First-principles data

Within r2SCAN+rVV10, orthorhombic GeTa4Te4 (space group Pbam) is found to have a density ρ of 9.09 g cm⁻³, an energy above the lowest-energy combination of other phases of 13 meV per atom, an atomization energy per atom of 5.69 eV per atom and a density of states at the Fermi level of 0.10 per eV per atom.
FeCo2Al4 (space group I4/mmm) was studied in r2SCAN, where its density ρ equals 5.12 g cm⁻³, its energy above the lowest-energy combination of other phases equals 90 meV per atom, its atomization energy per atom equals 4.39 eV per atom and its density of states at the Fermi level equals 0.22 per eV per atom.
Within r2SCAN, monoclinic Sr2NaSi2PN6 (space group P21/c) is found to have a density ρ of 3.86 g cm⁻³ and an atomization energy per atom of 5.00 eV per atom.
Within PBEsol, Ca2Pd6B (space group Fm-3m) is found to have a density ρ of 8.68 g cm⁻³, an energy above the lowest-energy combination of other phases of -87 meV per atom and a density of states at the Fermi level of 0.21 per eV per atom.